{"formula": "hexagonal Zr4AlC2P", "sg": "P-6m2, #187", "xc": "DFT (r2SCAN)", "mean Bader basin volume (Zr) [Å³]": 13.6, "mean Bader basin volume (Al) [Å³]": 26.6, "mean Bader basin volume (C) [Å³]": 15.2, "mean Bader basin volume (P) [Å³]": 21.7}
{"formula": "monoclinic C12H10CoKN10", "sg": "C2/c, #15", "xc": "r2SCAN+rVV10", "hole mass (at 9° from the normal to the bc plane) [m_e]": 3.9, "hole mass (at 9° from c) [m_e]": 7.3, "hole mass (along b) [m_e]": 10}
{"formula": "orthorhombic Ca4Te3Se", "sg": "Cmmm, #65", "xc": "hybrid DFT (HSE06)", "theoretical band gap [eV]": 2.28}
{"formula": "orthorhombic mercury monohydride (HgH)", "sg": "Fddd, #70", "xc": "r2SCAN+rVV10", "field gradient Vzz (H) [×10²¹ V/m²]": 3.20, "field gradient's asymmetry (H)": 0.00, "quadrupole coupling size (H) [MHz]": 0.221, "highest NQR line (H) [MHz]": 0.166}
{"formula": "Hf2ZrNiPd3As4", "sg": "Pm", "xc": "DFT (r2SCAN)", "electrons per atom (filled shells, Hf 5d)": 3.0, "band centre from the Fermi level (filled shells, Hf 5d) [eV]": -3.23, "electrons per atom (filled shells, Zr 4d)": 3.1, "band centre from the Fermi level (filled shells, Zr 4d) [eV]": -3.00, "electrons per atom (filled shells, Ni 3d)": 8.9, "band centre from the Fermi level (filled shells, Ni 3d) [eV]": -2.02}
{"formula": "rhombohedral Ni3RhS6", "sg": "R3, #146", "xc": "DFT (r2SCAN)", "field gradient Vzz (Rh) [×10²¹ V/m²]": 0.31, "field gradient's asymmetry (Rh)": 0.00}
{"formula": "tetragonal LaYAu2", "sg": "P4/mmm, #123", "xc": "DFT (r2SCAN)", "electrons per atom (filled shells, La 5d)": 2.3, "band centre from the Fermi level (filled shells, La 5d) [eV]": -2.70, "electrons per atom (filled shells, La 4f)": 0.2, "band centre from the Fermi level (filled shells, La 4f) [eV]": -2.21, "electrons per atom (filled shells, Y 4d)": 2.0, "band centre from the Fermi level (filled shells, Y 4d) [eV]": -2.32}
{"formula": "orthorhombic La5RhAu2", "sg": "Pbam, #55", "xc": "DFT (r2SCAN)", "volume [Å³ per atom]": 29.9}
{"formula": "rhombohedral Cs2PaTe3O12", "sg": "R-3m, #166", "xc": "DFT (r2SCAN)", "nearest neighbours (Te–O) [Å]": 1.94, "nearest neighbours (Pa–O) [Å]": 2.17, "nearest neighbours (Cs–O) [Å]": 3.25}
{"formula": "monoclinic LiAgBa2Br6", "sg": "P21/c, #14", "xc": "r2SCAN+rVV10", "energy above hull [meV/atom]": 11, "cohesive energy [eV/atom]": 3.77, "density [g/cm³]": 4.88}
{"formula": "Ba3MnTi2O8", "sg": "P-3m1", "xc": "hybrid DFT (HSE06)", "theoretical least direct gap [eV]": 4.59}
{"formula": "monoclinic gallaborane (GaH2(BH4))", "sg": "C2/c, #15", "xc": "DFT (r2SCAN)", "r2SCAN gap without the coupling [eV]": 5.34}
{"formula": "C18H12N2O4", "sg": "P-1", "xc": "r2SCAN+rVV10", "energy above hull [meV/atom]": 294, "cohesive energy [eV/atom]": 5.34, "density [g/cm³]": 1.47}
{"formula": "orthorhombic K4IBr3", "sg": "Cmmm, #65", "xc": "r2SCAN+rVV10", "hole mass (along c) [m_e]": 0.83, "hole mass (along a) [m_e]": 29, "hole mass (along b) [m_e]": 29}
{"formula": "LaCu3Zn", "sg": "I4mm", "xc": "DFT (r2SCAN)", "formation energy [eV per atom]": -0.17}
{"formula": "L12 LuPt3", "sg": "Pm-3m", "xc": "DFT (r2SCAN)", "interband ε2 (0.5 eV)": 12, "interband ε2 (0.75 eV)": 18, "interband ε2 (1 eV)": 21, "interband ε2 (1.25 eV)": 22, "interband ε2 (1.5 eV)": 15, "interband ε2 (2 eV)": 17}
{"formula": "tetragonal CoNi2Pt", "sg": "I4/mmm, #139", "xc": "DFT (r2SCAN)", "electrons per atom (filled shells, Co 3d)": 7.7, "band centre from the Fermi level (filled shells, Co 3d) [eV]": -2.70, "electrons per atom (filled shells, Ni 3d)": 8.8, "band centre from the Fermi level (filled shells, Ni 3d) [eV]": -2.28, "electrons per atom (filled shells, Pt 5d)": 9.0, "band centre from the Fermi level (filled shells, Pt 5d) [eV]": -4.15}
{"formula": "orthorhombic TlCoPaSe3", "sg": "Cmcm, #63", "xc": "r2SCAN+rVV10", "formation energy [eV per atom]": -0.99}
{"formula": "triclinic SrCu(SO4)2", "sg": "P-1, #2", "xc": "DFT (r2SCAN)", "electron mass (at 19° from a) [m_e]": 8.9}
{"formula": "hexagonal La2ZnSi3", "sg": "P-6m2, #187", "xc": "DFT (r2SCAN)", "volume [Å³ per atom]": 22.0}
{"formula": "orthorhombic Sc2CrSbO8", "sg": "Cmmm, #65", "xc": "r2SCAN+U", "hole mass (along c) [m_e]": 1.6, "hole mass (along b) [m_e]": 2.1, "hole mass (along a) [m_e]": 2.5}
{"formula": "trigonal La3Ga4Si6", "sg": "P-3m1, #164", "xc": "DFT (r2SCAN)", "volume [Å³ per atom]": 21.7}
{"formula": "cubic AgMn4Se8", "sg": "F-43m, #216", "xc": "DFT (r2SCAN)", "field gradient Vzz (Ag) [×10²¹ V/m²]": 0.00, "field gradient Vzz (Mn) [×10²¹ V/m²]": -0.70, "field gradient's asymmetry (Mn)": 0.00, "quadrupole coupling size (Mn) [MHz]": 5.57, "highest NQR line (Mn) [MHz]": 1.67}
{"formula": "YB3O6", "sg": "Ibam", "xc": "DFT (r2SCAN)", "elastic constant (C11) [GPa]": 217, "elastic constant (C12) [GPa]": 75.1, "elastic constant (C13) [GPa]": 72.0, "elastic constant (C22) [GPa]": 282, "elastic constant (C23) [GPa]": 151, "elastic constant (C33) [GPa]": 353}
{"formula": "Cr(NH3)4ICl2", "sg": "C2/m", "xc": "r2SCAN+U+rVV10", "volume [Å³ per atom]": 11.6}
{"formula": "MoMnPd4", "sg": "P4/mmm", "xc": "DFT (r2SCAN)", "remark": "metallic, and in good metals electrons carry most of the heat", "bulk over shear modulus": 2.35, "longitudinal sound speed [km/s]": 5.19, "transverse sound speed [km/s]": 2.70, "mean sound speed [km/s]": 3.03, "Debye temperature [K]": 367, "minimum lattice thermal conductivity [W/(m K)]": 0.98}
{"formula": "orthorhombic PdPt8In2", "sg": "Immm, #71", "xc": "DFT (r2SCAN)", "formation energy [eV per atom]": -0.27}
{"formula": "tetragonal MgAg5Zn4", "sg": "P4/mmm, #123", "xc": "DFT (r2SCAN)", "volume [Å³ per atom]": 16.0}
{"formula": "rhombohedral Mg2AsI", "sg": "R-3m, #166", "xc": "r2SCAN+rVV10 shifted to the HSE06 gap", "refractive index at long wavelengths": 2.64, "electronic permittivity": 6.96, "refractive index at 589 nm": 2.93, "birefringence at long wavelengths": 0.011, "birefringence at 589 nm": 0.020, "onset of direct absorption at 1 per μm [eV]": 2.07}
{"formula": "Ag12Au6Al", "sg": "R-3", "xc": "DFT (r2SCAN)", "plasma frequency [eV]": 5.58, "rms Fermi velocity [×10⁵ m/s]": 8.65, "resistivity times mean free path [×10⁻¹⁶ Ω m²]": 14.5, "lowest plasma frequency [eV]": 4.81, "highest plasma frequency [eV]": 5.92, "resistivity times mean free path along best axis [×10⁻¹⁶ Ω m²]": 13.0}
{"formula": "orthorhombic Al3O3N", "sg": "Pnma, #62", "xc": "DFT (r2SCAN)", "mean Bader charge (Al) [e]": 2.56, "mean Bader charge (O) [e]": -1.75, "mean Bader charge (N) [e]": -2.42}
{"formula": "orthorhombic AgPtInO4", "sg": "Imma, #74", "xc": "DFT (r2SCAN)", "mean Bader charge (Ag) [e]": 0.69, "mean Bader charge (Pt) [e]": 1.56, "mean Bader charge (In) [e]": 1.92, "mean Bader charge (O) [e]": -1.04}